First-principles data

Within r²SCAN+rVV10, Cr on free-standing graphene with a 21.8° tilt GB (5-7 defects) (remark: this method missed its lab check) is found to have a binding energy at the most stable site, relative to the free atom (positive = bound) of 0.74 eV, a saddle-point energy for passing through, measured from the free-atom limit of 4.62 eV, a formation energy at the most stable site, referenced to bulk Cr of 3.01 eV, an ETS for penetration vs. bulk Cr of 8.37 eV, a ΔE at the most stable site, relative to an adatom on the defect-free sheet of -0.32 eV and a saddle-point energy for permeation through the sheet, relative to an adatom on the pristine sheet of 5.04 eV.

The Si_Cu-O_i pair in copper [No. 225] (108-site cell, 1.67 Å separation, no common host neighbours, O with 4 Cu neighbours) was studied in DFT-r2SCAN (remark: not checked against measurements), where its Eb (positive if bound) equals 0.644 eV.

one W atom on suspended single-layer 1H-MoTe2 with one O substituting for Te on the upper side was studied in HSE06+rVV10 on r²SCAN+rVV10 geometries (remark: the same calculation in r2SCAN+rVV10 missed its lab check), where its binding energy at the most stable site, relative to the free atom (positive = bound) equals 6.45 eV and its ΔE at the most stable site, relative to an adatom on the defect-free sheet equals -4.75 eV.

Within rev-vdW-DF2 on r²SCAN+rVV10 geometries, one Pd atom on free-standing monolayer h-BN with a four-atom hole (one B and its three neighbours) (remark: the same calculation in r2SCAN+rVV10 missed its lab check) is found to have a binding energy at the most stable site, relative to the free atom (positive = bound) of 3.88 eV and a ΔE at the most stable site, relative to an adatom on the defect-free sheet of -2.77 eV.